Computed values

formula  system  method  remark  result
amorphous InGaZnO4  In atom (bonded to 6 O; 3.54 Å from the defect) at interstitial H (charge -1; as a hydroxyl; nearest metals Zn at 2.4 Å, Ga at 2.6 Å, In at 2.6 Å, In at 2.9 Å and Zn at 3.2 Å)  r2SCAN meta-GGA  such values missed their lab check, which had only other elements; a learned potential made the glass; it may ionize in a larger cell; metals trap two of the electrons, and in HSE06 such forms are almost never as stable as charge +1; includes a lasting rearrangement of the glass  ¹¹⁵In nuclear quadrupole coupling constant (C_Q) -155 MHz; asymmetry ηQ of the quadrupole coupling tensor 0.37
a-In-Ga-O (cation ratio In:Ga = 2:1)  In atom (bonded to 5 O and 1 H; to 5 O without the defect; 2.43 Å from the defect) at interstitial H (charge -1; as H on metal; nearest metals In at 1.9 Å, In at 2.0 Å, In at 2.4 Å, Ga at 2.7 Å and Ga at 3.2 Å)  HSE06 on r²SCAN geometries  such values missed their lab check, which had only other elements; a learned potential made the glass; usually not the lowest form at this charge  ¹¹⁵In nuclear quadrupole coupling constant (C_Q) 276 MHz
glassy In2O3  In atom (bonded to 6 O; 3.68 Å from the defect) at interstitial H (charge -1; as a hydroxyl; nearest metals In at 2.6 Å, In at 2.7 Å, In at 3.0 Å, In at 3.1 Å and In at 3.2 Å)  HSE06 on r²SCAN geometries  such values missed their lab check, which had only other elements; a learned potential made the glass; it may ionize in a larger cell; metals trap two of the electrons, and in HSE06 such forms are almost never as stable as charge +1; includes a lasting rearrangement of the glass; the sign means little, as η is near 1  ¹¹⁵In nuclear quadrupole coupling constant (C_Q) 156 MHz
amorphous 5:1:3 indium-gallium-zinc oxide  In atom (bonded to 6 O at 2.11 to 2.40 Å) (the lower in coupling of 2 such), pristine structure from quench run 1  r2SCAN meta-GGA  such values missed their lab check, which had only other elements; a learned potential made the glass; the sign means little, as η is near 1  ¹¹⁵In nuclear quadrupole coupling constant (C_Q) 46 MHz; asymmetry ηQ of the quadrupole coupling tensor 0.98
amorphous 3:1:1 indium-gallium-zinc oxide  In atom (bonded to 6 O; 3.59 Å from the defect) at interstitial H (charge -1; as a hydroxyl; nearest metals Ga at 2.4 Å, Zn at 2.7 Å, Ga at 2.8 Å, Zn at 2.8 Å and Zn at 3.0 Å)  LAK on r²SCAN geometries  such values missed their lab check, which had only other elements; a learned potential made the glass; it may ionize in a larger cell; metals trap two of the electrons, and in HSE06 such forms are almost never as stable as charge +1; includes a lasting rearrangement of the glass; the sign means little, as η is near 1  ¹¹⁵In nuclear quadrupole coupling constant (C_Q) -165 MHz
a-In-Ga-O (cation ratio In:Ga = 3:1)  In atom (bonded to 6 O; 3.95 Å from the defect) at an O vacancy holding one H (charge -1; as H on metal; the missing O was bonded to 1 In and 2 Ga; nearest metals Ga at 1.8 Å, In at 2.0 Å, Ga at 2.7 Å, Ga at 3.0 Å and Ga at 3.5 Å)  HSE06 on r²SCAN geometries  such values missed their lab check, which had only other elements; a learned potential made the glass; it may ionize in a larger cell; metals trap two of the electrons, and in HSE06 such forms are almost never as stable as charge +1  ¹¹⁵In nuclear quadrupole coupling constant (C_Q) -203 MHz
amorphous In-Zn oxide (In:Zn = 5:1)  In atom (bonded to 5 O; 2.71 Å from the defect) at interstitial H (charge -1; as a hydroxyl; nearest metals Zn at 2.4 Å, Zn at 2.5 Å, In at 2.7 Å, In at 2.7 Å and In at 3.5 Å)  r2SCAN meta-GGA  such values missed their lab check, which had only other elements; a learned potential made the glass; it may ionize in a larger cell; metals trap two of the electrons, and in HSE06 such forms are almost never as stable as charge +1; includes a lasting rearrangement of the glass  ¹¹⁵In nuclear quadrupole coupling constant (C_Q) -351 MHz; asymmetry ηQ of the quadrupole coupling tensor 0.67
amorphous In-Ga-Zn oxide (In:Ga:Zn = 2:1:1)  In atom (bonded to 5 O; 2.80 Å from the defect) at an O vacancy holding one H (charge -1; as H on metal; the missing O was bonded to 2 In and 1 Ga; nearest metals Ga at 1.5 Å, In at 1.7 Å, In at 2.3 Å, Ga at 3.8 Å and In at 3.9 Å)  HSE06 on r²SCAN geometries  such values missed their lab check, which had only other elements; a learned potential made the glass; metals trap two of the electrons, and in HSE06 such forms are almost never as stable as charge +1  ¹¹⁵In nuclear quadrupole coupling constant (C_Q) -366 MHz
amorphous 1:2:1 indium-gallium-zinc oxide  In atom (with a share of the trapped electrons; neighbours O at 2.08, 2.17, 2.34 and 2.34 Å; nearest metal In at 2.73 Å; 3.35 Å from the defect) at an O vacancy holding one H (charge -1; as H on metal; the missing O was bonded to 1 Ga and 3 Zn; nearest metals Zn at 1.7 Å, Zn at 1.8 Å, Zn at 2.3 Å, Ga at 2.8 Å and In at 3.5 Å)  LAK on r²SCAN geometries  such values missed their lab check, which had only other elements; a learned potential made the glass; metals trap two of the electrons, and in HSE06 such forms are almost never as stable as charge +1  ¹¹⁵In nuclear quadrupole coupling constant (C_Q) -329 MHz; asymmetry ηQ of the quadrupole coupling tensor 0.47
amorphous 3:1:2 indium-gallium-zinc oxide  In atom (bonded to 5 O; to 6 O without the defect; 2.39 Å from the defect) at an O vacancy holding one H (charge +1; as H on metal; the missing O was bonded to 4 In; nearest metals In at 2.0 Å, In at 2.3 Å, In at 2.4 Å, In at 2.4 Å and In at 3.4 Å)  r2SCAN meta-GGA  such values missed their lab check, which had only other elements; a learned potential made the glass; the structure isn't a minimum in HSE06; includes a lasting rearrangement of the glass  ¹¹⁵In nuclear quadrupole coupling constant (C_Q) -125 MHz; asymmetry ηQ of the quadrupole coupling tensor 0.76
amorphous 4:2:3 indium-gallium-zinc oxide  In atom (bonded to 6 O at 2.10 to 2.31 Å), pristine structure from quench run 1  r2SCAN meta-GGA  such values missed their lab check, which had only other elements; a learned potential made the glass  ¹¹⁵In nuclear quadrupole coupling constant (C_Q) 139 MHz; asymmetry ηQ of the quadrupole coupling tensor 0.37
amorphous In-Ga-Zn oxide (In:Ga:Zn = 2:2:1)  In atom (bonded to 6 O at 2.06 to 2.60 Å), defect-free, quenched sample 7  LAK on r²SCAN geometries  such values missed their lab check, which had only other elements; a learned potential made the glass  ¹¹⁵In nuclear quadrupole coupling constant (C_Q) 233 MHz
amorphous 10:1:1 indium-gallium-zinc oxide  In atom (bonded to 5 O; 2.67 Å from the defect) at interstitial H (charge -1; as H on metal; nearest metals In at 1.8 Å, In at 2.7 Å, In at 2.7 Å, In at 3.1 Å and In at 3.1 Å)  HSE06 on r²SCAN geometries  such values missed their lab check, which had only other elements; a learned potential made the glass; usually not the lowest form at this charge  ¹¹⁵In nuclear quadrupole coupling constant (C_Q) 234 MHz
amorphous 5:1:6 indium-gallium-zinc oxide  In atom (bonded to 4 O; to 5 O without the defect; 3.24 Å from the defect) at an O vacancy (charge +2; the missing O was bonded to 3 In; nearest metals In at 2.3 Å, In at 2.5 Å, In at 3.0 Å, In at 3.2 Å and In at 3.3 Å)  HSE06 on r²SCAN geometries  such values missed their lab check, which had only other elements; a learned potential made the glass; includes a lasting rearrangement of the glass  ¹¹⁵In nuclear quadrupole coupling constant (C_Q) -189 MHz
amorphous 4:1:1 indium-gallium-zinc oxide  In atom (bonded to 6 O at 2.08 to 2.37 Å), pristine structure from quench run 2  LAK on r²SCAN geometries  such values missed their lab check, which had only other elements; a learned potential made the glass; the sign means little, as η is near 1  ¹¹⁵In nuclear quadrupole coupling constant (C_Q) 238 MHz
amorphous 2:1:2 indium-gallium-zinc oxide  In atom (with a share of the trapped electrons; neighbours O at 2.12, 2.13, 2.16 and 2.26 Å; nearest metal Zn at 3.07 Å; 1.88 Å from the defect) at an O vacancy (charge 0; the missing O was bonded to 3 In; nearest metals In at 1.8 Å, In at 1.9 Å, In at 2.5 Å, In at 3.2 Å and Zn at 3.5 Å)  LAK on r²SCAN geometries  such values missed their lab check, which had only other elements; a learned potential made the glass  ¹¹⁵In nuclear quadrupole coupling constant (C_Q) -61 MHz; asymmetry ηQ of the quadrupole coupling tensor 0.73
amorphous In-Ga-Zn oxide (In:Ga:Zn = 3:2:1)  In atom (bonded to 6 O; 2.44 Å from the defect) at an O vacancy (charge +2; the missing O was bonded to 2 In and 1 Ga; nearest metals In at 2.0 Å, In at 2.4 Å, Ga at 2.6 Å, Ga at 3.0 Å and Ga at 3.4 Å)  r2SCAN meta-GGA  such values missed their lab check, which had only other elements; a learned potential made the glass  ¹¹⁵In nuclear quadrupole coupling constant (C_Q) -156 MHz; asymmetry ηQ of the quadrupole coupling tensor 0.75
a-In-Zn-O (cation ratio In:Zn = 2:1)  In atom (bonded to 5 O at 2.12 to 2.15 Å), pristine structure from quench run 2  r²SCAN with semicore states  such values missed their lab check, which had only other elements; a learned potential made the glass  ¹¹⁵In nuclear quadrupole coupling constant (C_Q) -133 MHz